Q: What does the Bethe-Salpeter equation (on r2SCAN's bands) give for NaLi3S2 (space group P21/m)?
A: The BSE binding energy of the lowest singlet exciton is 0.378 eV, the splitting between the lowest singlet and the lowest bright exciton is 0.000 meV, the energy difference ΔE between the first non-dark singlet state and the lowest singlet state is 0.000 meV, the total oscillator strength of the lowest bright exciton is 2.81 per nm³ and the oscillator strength of the first bright exciton along its strongest polarization direction is 8.4 per nm³.

Task: estimate the the Bethe-Salpeter equation (on r2SCAN's bands) result for Mg2O6ScTa (space group R3) (gap: G0W0).
Answer: BSE binding energy of the lowest singlet exciton 1.228 eV, splitting between the lowest singlet and the lowest bright exciton 0.000 meV, energy difference ΔE between the first non-dark singlet state and the lowest singlet state 0.000 meV, total oscillator strength of the lowest bright exciton 0.36 per nm³, oscillator strength of the first bright exciton along its strongest polarization direction 1.1 per nm³ and singlet–triplet exchange splitting of the lowest exciton 223.5 meV

Task: estimate the the Bethe-Salpeter equation (on r2SCAN's bands) result for NaAcS2 (space group R-3m).
Answer: BSE binding energy of the lowest singlet exciton 0.511 eV, splitting between the lowest singlet and the lowest bright exciton 0.000 meV, energy difference ΔE between the first non-dark singlet state and the lowest singlet state 0.000 meV, total oscillator strength of the lowest bright exciton 0.27 per nm³, oscillator strength of the first bright exciton along its strongest polarization direction 0.4 per nm³ and singlet–triplet exchange splitting of the lowest exciton 125.5 meV

Q: What does the Bethe-Salpeter equation (on r2SCAN's bands) give for Cl3H4NSn (space group Pnma)?
A: The BSE binding energy of the lowest singlet exciton is 0.611 eV, the splitting between the lowest singlet and the lowest bright exciton is 0.000 meV, the energy difference ΔE between the first non-dark singlet state and the lowest singlet state is 0.000 meV, the total oscillator strength of the lowest bright exciton is 0.38 per nm³, the oscillator strength of the first bright exciton along its strongest polarization direction is 1.1 per nm³ and the singlet–triplet exchange splitting of the lowest exciton is 796.2 meV.

Task: estimate the the Bethe-Salpeter equation (on r2SCAN's bands) result for PH4Br (phosphonium bromide) (space group P4/nmm).
Answer: BSE binding energy of the lowest singlet exciton 0.561 eV and singlet–triplet exchange splitting of the lowest exciton 150.6 meV

Task: estimate the the Bethe-Salpeter equation (on r2SCAN's bands) result for Hg2MoO4 (mercurous molybdate) (space group I222).
Answer: BSE binding energy of the lowest singlet exciton 0.347 eV and singlet–triplet exchange splitting of the lowest exciton 255.0 meV

Q: What does the Bethe-Salpeter equation (on r2SCAN's bands) give for Ba2O6TiZr (space group Fm-3m)?
A: The BSE binding energy of the lowest singlet exciton is 0.523 eV, the splitting between the lowest singlet and the lowest bright exciton is 397 meV, the total oscillator strength of the lowest bright exciton is 2.30 per nm³ and the singlet–triplet exchange splitting of the lowest exciton is 49.9 meV.

Q: What does the Bethe-Salpeter equation (on r2SCAN's bands) give for F2GaH2N (space group C2/m)?
A: The BSE binding energy of the lowest singlet exciton is 1.228 eV, the splitting between the lowest singlet and the lowest bright exciton is 0.000 meV, the total oscillator strength of the lowest bright exciton is 4.83 per nm³, the oscillator strength of the first bright exciton along its strongest polarization direction is 14.5 per nm³ and the singlet–triplet exchange splitting of the lowest exciton is 283.4 meV.

Q: What does the Bethe-Salpeter equation (on r2SCAN's bands) give for double perovskite Cl6Cs2NaSb (space group Fm-3m)?
A: The BSE binding energy of the lowest singlet exciton is 0.904 eV, the splitting between the lowest singlet and the lowest bright exciton is 0.000 meV, the total oscillator strength of the lowest bright exciton is 2.74 per nm³, the oscillator strength of the first bright exciton along its strongest polarization direction is 2.7 per nm³ and the singlet–triplet exchange splitting of the lowest exciton is 1032.3 meV.

Q: What does the Bethe-Salpeter equation (on r2SCAN's bands) give for Na4O12SnW3 (space group Cc) (gap: G0W0)?
A: The BSE binding energy of the lowest singlet exciton is 1.158 eV, the splitting between the lowest singlet and the lowest bright exciton is 0.000 meV, the energy difference ΔE between the first non-dark singlet state and the lowest singlet state is 0.000 meV, the total oscillator strength of the lowest bright exciton is 0.53 per nm³, the oscillator strength of the first bright exciton along its strongest polarization direction is 1.6 per nm³ and the singlet–triplet exchange splitting of the lowest exciton is 331.5 meV.

Q: What does the Bethe-Salpeter equation (on r2SCAN's bands) give for beta-potassium borohydride?
A: The BSE binding energy of the lowest singlet exciton is 1.434 eV, the splitting between the lowest singlet and the lowest bright exciton is 114 meV, the total oscillator strength of the lowest bright exciton is 2.05 per nm³, the oscillator strength of the first bright exciton along its strongest polarization direction is 3.1 per nm³ and the singlet–triplet exchange splitting of the lowest exciton is 440.8 meV.

Q: What does the Bethe-Salpeter equation (on r2SCAN's bands) give for GeBr2 (germanium dibromide) (space group P-3m1)?
A: The BSE binding energy of the lowest singlet exciton is 0.173 eV.

Q: What does the Bethe-Salpeter equation (on r2SCAN's bands) give for P2O5 (phosphorus pentoxide) (space group Fdd2) (gap: G0W0)?
A: The BSE binding energy of the lowest singlet exciton is 1.384 eV, the splitting between the lowest singlet and the lowest bright exciton is 0.000 meV, the energy difference ΔE between the first non-dark singlet state and the lowest singlet state is 0.000 meV and the singlet–triplet exchange splitting of the lowest exciton is 462.4 meV.

Task: estimate the the Bethe-Salpeter equation (on r2SCAN's bands) result for LiNaO (space group P4/nmm).
Answer: BSE binding energy of the lowest singlet exciton 0.849 eV, splitting between the lowest singlet and the lowest bright exciton 0.000 meV, total oscillator strength of the lowest bright exciton 3.99 per nm³ and singlet–triplet exchange splitting of the lowest exciton 148.5 meV

Task: estimate the the Bethe-Salpeter equation (on r2SCAN's bands) result for Li4Na2S3 (space group I4/mmm).
Answer: BSE binding energy of the lowest singlet exciton 0.516 eV, splitting between the lowest singlet and the lowest bright exciton 0.000 meV, total oscillator strength of the lowest bright exciton 1.37 per nm³ and singlet–triplet exchange splitting of the lowest exciton 70.2 meV

Q: What does the Bethe-Salpeter equation (on r2SCAN's bands) give for HgMoO4 (mercury(II) molybdate) (space group I41/a)?
A: The BSE binding energy of the lowest singlet exciton is 0.347 eV, the splitting between the lowest singlet and the lowest bright exciton is 77 meV and the total oscillator strength of the lowest bright exciton is 0.16 per nm³.

Task: estimate the the Bethe-Salpeter equation (on r2SCAN's bands) result for K2Li12S7 (space group P-6) (gap: G0W0).
Answer: BSE binding energy of the lowest singlet exciton 0.579 eV and energy difference ΔE between the first non-dark singlet state and the lowest singlet state 0.000 meV

Q: What does the Bethe-Salpeter equation (on r2SCAN's bands) give for AgTiOF3 (space group Pc)?
A: The BSE binding energy of the lowest singlet exciton is 0.978 eV, the splitting between the lowest singlet and the lowest bright exciton is 0.000 meV, the total oscillator strength of the lowest bright exciton is 0.26 per nm³, the oscillator strength of the first bright exciton along its strongest polarization direction is 0.8 per nm³ and the singlet–triplet exchange splitting of the lowest exciton is 40.4 meV.

Task: estimate the the Bethe-Salpeter equation (on r2SCAN's bands) result for cubic mercuric fluoride.
Answer: BSE binding energy of the lowest singlet exciton 0.390 eV and singlet–triplet exchange splitting of the lowest exciton 59.2 meV

Q: What does the Bethe-Salpeter equation (on r2SCAN's bands) give for TiSnF6 (space group Fm-3m)?
A: The BSE binding energy of the lowest singlet exciton is 1.187 eV and the singlet–triplet exchange splitting of the lowest exciton is 103.2 meV.

Q: What does the Bethe-Salpeter equation (on r2SCAN's bands) give for LiScO2 (lithium scandate) (space group I41/amd)?
A: The BSE binding energy of the lowest singlet exciton is 0.524 eV, the splitting between the lowest singlet and the lowest bright exciton is 239 meV, the energy difference ΔE between the first non-dark singlet state and the lowest singlet state is 239 meV and the singlet–triplet exchange splitting of the lowest exciton is 31.4 meV.

Task: estimate the the Bethe-Salpeter equation (on r2SCAN's bands) result for rock-salt barium sulfide (space group Fm-3m).
Answer: BSE binding energy of the lowest singlet exciton 0.285 eV, splitting between the lowest singlet and the lowest bright exciton 20 meV, total oscillator strength of the lowest bright exciton 1.86 per nm³ and singlet–triplet exchange splitting of the lowest exciton 41.6 meV

Task: estimate the the Bethe-Salpeter equation (on r2SCAN's bands) result for rhombohedral potassium iodate (space group R3m) (gap: G0W0).
Answer: BSE binding energy of the lowest singlet exciton 0.534 eV, splitting between the lowest singlet and the lowest bright exciton 0.000 meV, total oscillator strength of the lowest bright exciton 2.41 per nm³, oscillator strength of the first bright exciton along its strongest polarization direction 3.6 per nm³ and singlet–triplet exchange splitting of the lowest exciton 416.9 meV

Q: What does the Bethe-Salpeter equation (on r2SCAN's bands) give for InAsF6 (space group R-3) (gap: G0W0)?
A: The BSE binding energy of the lowest singlet exciton is 1.251 eV, the splitting between the lowest singlet and the lowest bright exciton is 0.000 meV, the total oscillator strength of the lowest bright exciton is 1.82 per nm³, the oscillator strength of the first bright exciton along its strongest polarization direction is 5.4 per nm³ and the singlet–triplet exchange splitting of the lowest exciton is 1124.5 meV.